| Compound | Space group | Method | Remark | K0 [GPa] |
|---|---|---|---|---|
| calcium platinum manganese silicide (CaPtMnSi₂) | I4̄m2 | MACE-MPA-0 (machine-learned potential) | - | 101 |
| HI₂K | I4/mcm | DFT-PBEsol | - | 11 |
| potassium calcium cadmium telluride (K₂CaCd₂Te₄) | C2/m | MACE-MPA-0 (machine-learned potential) | - | 17 |
| AsSe₂Tl | R3m | MACE-MPA-0 (machine-learned potential) | - | 29 |
| ordered Sn₀.₅Si₀.₂₅Ge₀.₂₅Se₂ | P1̄ | PET-OMat-S+D3(BJ) (machine-learned potential) | - | 39 |
| copper zinc iodide (Cu₂ZnI₄) | P4̄2m | AM05 | - | 23 |
| ordered AlTe₀.₇₅S₀.₂₅ | Cm | HSE06+D3(BJ) | - | 31 |
| AgBSSe | I2₁2₁2₁ | DFT-PBEsol | - | 94 |
| ordered K₂S₀.₅Se₀.₅ | P4/mmm | PET-MAD-S 1.6 (machine-learned potential) | - | 19 |
| sodium zinc fluoride (Na₃ZnF₆) | R3 | SevenNet-l3i5 (machine-learned potential) | - | 42 |
| NiCu₂Pt intermetallic | P4/mmm | PET-OMAD-S (machine-learned potential) | - | 193 |
| ScMg3AlO6 | R3m | DFT-PBEsol | - | 150 |
| V₂Ru₃In intermetallic | P4/mmm | DFT-HSE06 | - | 211 |
| rubidium cadmium arsenide (RbCdAs) | P4/nmm | DFT-PBEsol | - | 26 |
| In4AlP3As2 | R3m | PET-MAD-S 1.6 (machine-learned potential) | - | 64 |
| Nb₃Ni intermetallic | Pm3̄n | DFT-HSE06 | - | 196 |
| yttrium rhodium gallium silicide (Y₃RhGa₃Si₂) | P6̄2m | DFT-PBEsol | - | 105 |
| Pd2CuAgSn8 | I4/mmm | DFT-HSE06 | - | 75 |
| Ti₃Cr₂ intermetallic | R3̄m | SevenNet-0 (machine-learned potential) | doubtful: it relaxed to a cell whose proportions differ from the given one's by over 8% | 126 |
| Ba2Cu2SSe2 | C2/m | DFT-PBEsol | - | 54 |
| cesium calcium cadmium sulfide (Cs₂CaCd₂S₄) | C2/m | PET-MAD-S 1.6 (machine-learned potential) | - | 28 |
| CaOs2Al3 | P4/mmm | DFT-HSE06 | - | 120 |
| W2IrCu | Cmmm | PET-MAD-S 1.6 (machine-learned potential) | - | 267 |
| ClCsI₆ | R3̄m | DFT-r2SCAN | - | 9 |